| Crystal | System | Method | Remark | Result |
|---|---|---|---|---|
| Ga-site-doped GaN (P63mc, [Ti]/([Ti]+[Ga]) = 6.25%, N_Ti = 2.7×10²¹ cm⁻³) | periodic array of neutral dopants, at the undoped r2SCAN lattice, site symmetry m | r2SCAN | the same calculation in HSE06 missed its lab check; another form is close in energy, and other methods may prefer it; dopant states pin the Fermi level, so the carrier count is an estimate | relative change in optical effective mass due to spin-orbit coupling for the undoped host with rigid bands at the same electron density 0.0 % |
| substitutionally Ge-doped InAlP2 (P-4m2, 6.25% of P sites, 1.4×10²¹ cm⁻³) | ordered alloy, periodic array of neutral dopants, at the undoped r2SCAN lattice | r2SCAN | the same calculation in HSE06 missed its lab check | change in conductivity effective mass on including SOC (pristine host, rigid-band model, same hole density) 4 % |
| F-43m AlSb containing 2.7×10²⁰ cm⁻³ of C_Sb defects (1.56% of Sb sites) | periodic array of neutral dopants, at the undoped r2SCAN+rVV10 lattice | r2SCAN | the same calculation in HSE06 missed its lab check | change in conductivity effective mass on including SOC (pristine host, rigid-band model, same hole density) 19 % |
| Zn2SnO4 (P4122), with 6.25% of Zn replaced by Al (1.5 × 10^21 cm^-3) | periodic array of neutral dopants, site beside 6 O, at the undoped r2SCAN lattice, site symmetry 2 | r2SCAN | the same calculation in HSE06 missed its lab check | relative change in optical effective mass due to spin-orbit coupling for the undoped host with rigid bands at the same electron density 0.0 % |
| ZnTe (F-43m) at 6.25% Cl occupancy of the Te site (1.1×10²¹ Cl atoms per cm³) | periodic array of neutral dopants, at the undoped r2SCAN+rVV10 lattice | r2SCAN | the same calculation in HSE06 missed its lab check | relative change in optical effective mass due to spin-orbit coupling for the undoped host with rigid bands at the same electron density 1 % |
| BP (F-43m) at 6.25% Te occupancy of the P site (2.7×10²¹ Te atoms per cm³) | periodic array of neutral dopants, at the undoped r2SCAN lattice | r2SCAN | the same calculation in HSE06 missed its lab check | relative change in optical effective mass due to spin-orbit coupling for the undoped host with rigid bands at the same electron density 0.0 % |
| MgZnO2 (Pmc21) with Ga on 12.5% of the Mg sites (2.6×10²¹ cm⁻³) | ordered alloy, periodic array of neutral dopants, at the undoped r2SCAN lattice | r2SCAN | the same calculation in HSE06 missed its lab check | relative change in optical effective mass due to spin-orbit coupling for the undoped host with rigid bands at the same electron density 0.0 % |
| AlAs (F-43m) at 6.25% Si occupancy of the Al site (1.4×10²¹ Si atoms per cm³) | periodic array of neutral dopants, at the undoped r2SCAN lattice | r2SCAN | the same calculation in HSE06 missed its lab check | relative change in optical effective mass due to spin-orbit coupling for the undoped host with rigid bands at the same electron density 0.0 % |
| 2H-MoSe2 (P63/mmc) substitutionally doped with chlorine to 6.7×10²⁰ cm⁻³ (2.08% of the selenium sites) | bulk layered crystal, periodic array of neutral dopants, at the undoped r2SCAN+rVV10 lattice, site symmetry 3m | r2SCAN on r2SCAN+rVV10 geometries | the same calculation in HSE06 missed its lab check; another form is close in energy, and other methods may prefer it | relative change in optical effective mass due to spin-orbit coupling for the undoped host with rigid bands at the same electron density 0.0 % |
| GaSb (F-43m) with Ge on 1.56% of the Ga sites (2.7×10²⁰ cm⁻³) | periodic array of neutral dopants, at the undoped r2SCAN+rVV10 lattice | r2SCAN | the same calculation in HSE06 missed its lab check | relative change in optical effective mass due to spin-orbit coupling for the undoped host with rigid bands at the same electron density 1 % |
| Si3Ge (space group P-4m2) in which Tl replaces 6.25% of the Ge atoms (7.5×10²⁰ cm⁻³) | ordered alloy, periodic array of neutral dopants, at the undoped r2SCAN lattice | r2SCAN | the same calculation in HSE06 missed its lab check | change in conductivity effective mass on including SOC (pristine host, rigid-band model, same hole density) 5 % |
| Si3Ge (space group P-4m2) in which Bi replaces 0.521% of the Si atoms (1.9×10²⁰ cm⁻³) | ordered alloy, periodic array of neutral dopants, site beside 2 Si and 2 Ge, at the undoped r2SCAN lattice, site symmetry mm2 | r2SCAN | the same calculation in HSE06 missed its lab check; another form is close in energy, and other methods may prefer it | relative change in optical effective mass due to spin-orbit coupling for the undoped host with rigid bands at the same electron density 0.0 % |